Computed values

[rev-vdW-DF2] hexagonal RuIr in P-6m2: average DOS within approximately ±0.2 eV of the Fermi level = 0.906 states/eV per atom, mean magnitude of the group velocity on the Fermi surface = 5.441 10⁵ m/s
[DFT (LDA)] C54 TiSi2, at 12 GPa (remark: without LO-TO splitting): highest phonon wavenumber at q = 0 (without LO–TO splitting) = 493 1/cm
[PET-OMAD-S (machine-learned potential)] rhombohedral Al4C3, +3% biaxial strain in the (0001) plane, other dimensions held: energy relative to the unstrained structure = 26.27 meV/atom, mean in-plane stress (negative in compression) = 11.39 GPa
[LAK] SnSiO4 in Cc, +1.2% uniaxial strain along [010]: theoretical energy gap = 3.67 eV
[DFT-HSE06] Zr2SnPtSe8, 2D form: theoretical energy gap = 0.93 eV
[PET-OMat-S (machine-learned potential)] BaMoP2O8 in C2/m, +1.6% biaxial strain in the (001) plane: energy relative to the unstrained structure = 3.027 meV/atom, mean in-plane stress (negative in compression) = 2.004 GPa
[DFT-PBE] orthorhombic Ba2SrTi3O9 in Cmmm, -3.6% uniaxial strain along [010]: conduction-band effective mass = 0.59 m₀
[TPSS] rhombohedral ordered Sc0.5Ga0.5N in R-3m: E_f = -1.03 eV per atom